Computed values

Q: What does rev-vdW-DF2 give for stibnite (antimony trisulfide) (+0.75% biaxial strain in the (100) plane)?
A: The electron effective mass is 0.45 m_e.

Task: estimate the PBEsol result for Ga2AlB2As5 (Cm) (-0.5% biaxial strain in the (010) plane) (remark: doubtful: the gap is so narrow that the bands may be inverted).
Answer: electron effective mass 0.35 m_e

Task: estimate the TASK result for Cd$_2$Hg$_2$S$_3$Se (Pmm2).
Answer: electron effective mass 0.13 m_e

Task: estimate the HSE06 result for tetragonal scheelite bismuth vanadate (+0.8% biaxial strain in the (001) plane).
Answer: electron effective mass 1.09 m_e

Q: What does r2SCAN give for CsGeO$_6$Cl (P312) (+1.6% uniaxial strain along [11-20])?
A: The electron effective mass is 0.74 m_e.

Task: estimate the r2SCAN+D3(BJ) result for C$_8$H$_8$N$_2$O$_2$ (C2/c) (at 3 GPa).
Answer: electron effective mass 1.51 m_e

Task: estimate the PBEsol result for CdNa$_4$As$_2$ (R-3m) (+2.4% biaxial strain in the (0001) plane).
Answer: electron effective mass 0.14 m_e

Q: What does r2SCAN give for Fr3RbAu4 (Pmmm)?
A: The electron effective mass is 0.24 m_e.

Task: estimate the r2SCAN result for CB$_4$Cl$_6$O (R3m) (remark: doubtful: the result may have an error that comes from the set-up or the analysis).
Answer: electron effective mass 2.79 m_e

Task: estimate the AM05 result for Y$_2$SO$_6$ (I-42m).
Answer: electron effective mass 0.96 m_e

Q: What does WC give for Be$_2$Ge$_2$P$_3$Sb (C2)?
A: The electron effective mass is 0.32 m_e.

Q: What does r2SCAN give for Cd$_3$Mg$_2$S$_4$Te (R3m)?
A: The electron effective mass is 0.20 m_e.

Q: What does PBEsol give for Ga$_2$Au$_2$Se$_3$S (Fmm2)?
A: The electron effective mass is 0.20 m_e.

Q: What does r2SCAN give for Zn3CdGa2N2O4 (P1) (+1.5% uniaxial strain along [100], other dimensions held)?
A: The electron effective mass is 0.16 m_e.

Q: What does HSE06 give for cesium hexafluorobromate (CsBrF$_6$) (R-3m) (+3% uniaxial strain along [0001], other dimensions held) (remark: doubtful)?
A: The electron effective mass is 2.51 m_e.

Task: estimate the rev-vdW-DF2 result for Ga$_4$TeS$_3$ (Pm) (+3.38% shear strain between [100] and [010]).
Answer: electron effective mass 0.18 m_e

Task: estimate the r2SCAN+D3(BJ) result for C$_3$HClTe$_3$ (P2$_1$/c).
Answer: electron effective mass 1.41 m_e

Q: What does r2SCAN give for LiCsTeBr$_4$Cl$_2$ (C2) (at 4 GPa)?
A: The electron effective mass is 0.89 m_e.

Task: estimate the AM05 result for InAsF$_6$ (R-3).
Answer: electron effective mass 0.80 m_e

Q: What does PBEsol give for MnCa$_2$O$_3$ (Immm) (+2.4% uniaxial strain along [010])?
A: The electron effective mass is 1.31 m_e.

Q: What does PBEsol give for AgKO$_2$ (Pmmm) (-1% biaxial strain in the (001) plane)?
A: The electron effective mass is 0.70 m_e.

Task: estimate the PBEsol result for anticotunnite lithium oxide (-3% biaxial strain in the (100) plane).
Answer: electron effective mass 0.85 m_e

Q: What does LDA give for TiHf$_3$S$_8$ (R-3m) (remark: doubtful: the gap is so narrow that the bands may be inverted)?
A: The electron effective mass is 0.43 m_e.

Task: estimate the HLE17 result for magnesium orthogermanate (Mg$_2$GeO$_4$) (Fd-3m) (at 5 GPa).
Answer: electron effective mass 0.39 m_e

Q: What does r2SCAN+rVV10 give for KAgGe2H6 (Pm)?
A: The electron effective mass is 0.89 m_e.

Q: What does HSE06 give for AlMg$_2$SbN$_4$ (Pmn2$_1$) (+1.5% uniaxial strain along [001])?
A: The electron effective mass is 0.25 m_e.

Q: What does r2SCAN give for MgCu$_2$Cl$_4$ (Aem2) (at 1 GPa) (remark: doubtful: this method may have relaxed the cell to another structure than the given one)?
A: The electron effective mass is 0.38 m_e.

Q: What does PBEsol give for Na4LiI5 (R-3m)?
A: The electron effective mass is 0.26 m_e.

Task: estimate the MS0 result for La$_2$UO$_6$ (P-3m1).
Answer: electron effective mass 4.42 m_e

Q: What does rVV10 give for C$_4$H$_3$OsO$_4$P (Cc) (on the lattice of C4H3FeO4P)?
A: The electron effective mass is 2.81 m_e.

Q: What does PBEsol give for baddeleyite-type titanium dioxide (+1% uniaxial strain along [010])?
A: The electron effective mass is 1.63 m_e.
In experiments on unstrained TiO2 (anatase, I41/amd), the electron mass is 1 m_e (single crystal).

Q: What does PBEsol give for TiAu$_2$F$_6$ (P-31m)?
A: The electron effective mass is 0.76 m_e.